formula & symmetry & method & DOS within ~0.2 eV of E$_{F}$ [states/eV per atom] \\
\hline
K2 La1 O6 Ru1 & Fm-3m & r²SCAN & 0.483 \\